Ti6AlPb in P-6m2 by HSE06 → theoretical band gap 0.00 eV
Li2SnGeS4 in Cm, (100) biaxial strain, ε∥ = -1.5%, ε⊥ = 0 by LDA → theoretical band gap 1.83 eV
BiSc3O6 in R-3, in the YSc3O6 lattice by r2SCAN → theoretical band gap 3.33 eV
HfO2 in P42/nmc, -0.8% uniaxial strain along [110] by HSE12 → theoretical band gap 6.85 eV; vs experimental value: unstrained HfO2 (monoclinic, P21/c): band gap 5.7 eV
LaTa2Sn2 in I4/mmm, on the lattice of LaTa2Ge2 by HSE06 → theoretical band gap 0.00 eV
Ga2BPAs2 in Imm2, (001) biaxial strain, ε∥ = +3%, ε⊥ = 0 by SOGGA11-X → theoretical band gap 2.76 eV
Al2SeSCl2 in Pm by GW (G0W0@HSE06) → theoretical band gap 6.00 eV
HfZr2S3Se3 in Cm, (001) biaxial strain, ε∥ = +1.6%, ε⊥ = 0 by rev-vdW-DF2 → theoretical band gap 0.68 eV
Hf3Rh2PdAl3 in P-62m, under biaxial strain of -3% in the (0001) plane by PBEsol → theoretical band gap 0.00 eV
GaBNSb in Cmm2, in the GaBNAs lattice by rev-vdW-DF2 → theoretical band gap 0.00 eV
RuPt6Ni in P4/mmm, in the RuIr6Ni lattice by AM05 → theoretical band gap 0.00 eV
Mg4La4N4SO3 in Cm, (001) biaxial strain, ε∥ = +4.5%, ε⊥ = 0 by PBEsol+D3 → theoretical band gap 0.81 eV
Na2HCl in P4/mmm by HSE06 → theoretical band gap 4.43 eV
PuPt2Si2 in P4/nmm, +1% biaxial strain in the (001) plane by r2SCAN (remark: not the ground state) → theoretical band gap 0.00 eV
NpTe in Fm-3m by r2SCAN → theoretical band gap 0.00 eV
AlGa4NP4 in P1, (001) biaxial strain, ε∥ = -2.4%, ε⊥ = 0 by HSE06 → theoretical band gap 2.19 eV
Bi2RuTiO6 in C2/m by HSE06 → theoretical band gap 0.00 eV
Mg2Hg2BeZn3S8 in Pm by PBEsol+D3(BJ) → theoretical band gap 0.92 eV
PbS2 in P63mc by HSE12s → theoretical band gap 0.70 eV
Hf6SnBi2 in P-6 by r2SCAN → theoretical band gap 0.00 eV
CsMg2Hg2As3 in Pmmm by HSE06 → theoretical band gap 0.61 eV
carbon oxysulfide in R3m, at 1 gigapascals by HSE06+D3 → theoretical band gap 5.95 eV
Ni2HfGe2 in I4/mmm by HSE06 → theoretical band gap 0.00 eV
LaInS2 in R-3m by HSE06 → theoretical band gap 2.18 eV